First-principles data

## SnZr2HfS8 [P3m1, No. 156], Sb replacing S (Sb(S)) (site 1 of 8), 1/24 substitution
revTPSS results
remark: doubtful: the moment doesn't fit the electron count, so bands are partly filled on this k-mesh
cell spin magnetic moment: 0.750 Bohr magnetons
maximum atom-resolved spin moment: 0.133 Bohr magnetons

## wolframite-type indium orthovanadate, Sc replacing vanadium (Sc(V)), 1/4 substitution
DFT (r2SCAN) results
cell spin magnetic moment: 2 Bohr magnetons
maximum atom-resolved spin moment: 0.580 Bohr magnetons

## CaCsN3O6 [R3, No. 146], neutral Ca vacancy (V(Ca)), supercell size: 44 atoms
DFT (r2SCAN) results
cell spin magnetic moment: 2 Bohr magnetons
maximum atom-resolved spin moment: 0.151 Bohr magnetons

## V2SiO5 [I41/amd], Zr substituting for V, 1 in 8
r2SCAN+D3(BJ)-ATM results
cell spin magnetic moment: 15 Bohr magnetons
maximum atom-resolved spin moment: 1.841 Bohr magnetons

## gadolinium sesquichloride [C2/m, No. 12], neutral Gd interstitial (Gd(i)), supercell size: 30 atoms
DFT (r2SCAN) results
cell spin magnetic moment: 94 Bohr magnetons
maximum atom-resolved spin moment: 7.538 Bohr magnetons

## ZnN6 [P1], neutral Ag interstitial, 28-atom cell
DFT (r2SCAN) results
cell spin magnetic moment: 1 Bohr magnetons
maximum atom-resolved spin moment: 0.125 Bohr magnetons

## BaB2VO6 [R-3, No. 148], Si replacing B (Si(B)), 1/8 substitution
DFT (r2SCAN) results
cell spin magnetic moment: 5 Bohr magnetons

## hollandite Cr4KO8, Fe replacing Cr (Fe(Cr)), doped with 12.5% iron
DFT (r2SCAN) results
remark: doubtful: the run may have ended in a false, metastable or unconverged electronic or spin state
cell spin magnetic moment: 20 Bohr magnetons
maximum atom-resolved spin moment: 3.267 Bohr magnetons

## TiZrBa2O6 [P4mm, No. 99], neutral Zr interstitial (Zr(i)), supercell size: 30 atoms
PBEsol+U results
remark: doubtful: the moment doesn't fit the electron count, so bands are partly filled on this k-mesh
cell spin magnetic moment: 1.778 Bohr magnetons
maximum atom-resolved spin moment: 0.839 Bohr magnetons

## ordered Hf0.8Zr0.2S2 [P-3m1, No. 164], vanadium replacing Hf (site 1 of 2), 1/12 substitution
BEEF-vdW results
cell spin magnetic moment: 1 Bohr magnetons
maximum atom-resolved spin moment: 1.122 Bohr magnetons

## delafossite CuAlO2 [R-3m], Ru substituting for Al, 1 in 7
DFT (r2SCAN) results
cell spin magnetic moment: 1 Bohr magnetons
maximum atom-resolved spin moment: 0.694 Bohr magnetons

## CoPd2Cs2S4 [Fmmm, No. 69], neutral Co vacancy (V(Co)), supercell size: 36 atoms
DFT (PBEsol) results
cell spin magnetic moment: 5 Bohr magnetons
maximum atom-resolved spin moment: 1.176 Bohr magnetons

## TiCa6O8 [Fm-3m, No. 225], N replacing O (N(O)) (5-fold site), doped with 6.25% nitrogen
B3LYP results
cell spin magnetic moment: 1 Bohr magnetons

## rock salt burnt lime [Fm-3m, No. 225], Sc replacing Ca (Sc(Ca)), doped with 6.25% scandium
DFT (r2SCAN) results
remark: doubtful: the moment doesn't fit the electron count, so bands are partly filled on this k-mesh
cell spin magnetic moment: 0.778 Bohr magnetons
maximum atom-resolved spin moment: 0.148 Bohr magnetons

## scheelite-type barium tungsten oxide, Hf replacing W (Hf(W)), 1/8 substitution
OFR2 results
cell spin magnetic moment: 2.002 Bohr magnetons
maximum atom-resolved spin moment: 0.362 Bohr magnetons

## potassium pentavanadate [P31m, No. 157], Ti replacing vanadium (Ti(V)) (4-fold site), 1/10 substitution
TASK results
cell spin magnetic moment: 1 Bohr magnetons
maximum atom-resolved spin moment: 0.265 Bohr magnetons

## calcium monophosphide [P-62m, No. 189], Pb replacing P (Pb(P)) (site 1 of 2), 1/18 substitution
optB86b-vdW results
remark: doubtful
cell spin magnetic moment: 0.498 Bohr magnetons
maximum atom-resolved spin moment: 0.145 Bohr magnetons

## SnBi2CaO6 [R3, No. 146], N replacing O (N(O)) (4-fold site), 1/18 substitution
DFT (r2SCAN) results
cell spin magnetic moment: 1 Bohr magnetons
maximum atom-resolved spin moment: 0.637 Bohr magnetons

## layered perovskite Ta2SrK2O7, F replacing O (F(O)) (site 1 of 3), 1/14 substitution
TM results
remark: doubtful
cell spin magnetic moment: 0.250 Bohr magnetons
maximum atom-resolved spin moment: 0.052 Bohr magnetons

## In2GaAl3As6 [P3m1], neutral Al vacancy (site 1 of 3), 36-atom cell
DFT (r2SCAN) results
remark: doubtful
cell spin magnetic moment: 0.333 Bohr magnetons
maximum atom-resolved spin moment: 0.033 Bohr magnetons

## GeSiN2O [Pc, No. 7], S replacing N (S(N)) (site 1 of 4), 1/16 substitution
DFT (r2SCAN) results
cell spin magnetic moment: 1 Bohr magnetons
maximum atom-resolved spin moment: 0.182 Bohr magnetons

## Al2Fe3Si3 [P-1, No. 2], Mo replacing Al (Mo(Al)) (13-fold site), 1/8 substitution
PBEsol+SOC results
remark: doubtful
cell spin magnetic moment: 0.909 Bohr magnetons
maximum atom-resolved spin moment: 0.308 Bohr magnetons

## ThRaN2 [P63/mmc, No. 194], neutral Th vacancy (V(Th)), supercell size: 32 atoms
mBEEF results
cell spin magnetic moment: 4 Bohr magnetons
maximum atom-resolved spin moment: 0.410 Bohr magnetons

## GaTiF5 [C2/c, No. 15], La replacing Ti (La(Ti)), 1/4 substitution
PBEsol+SOC results
cell spin magnetic moment: 0.998 Bohr magnetons
maximum atom-resolved spin moment: 0.423 Bohr magnetons
largest single-atom μ_orb (magnitude): 0.031 Bohr magnetons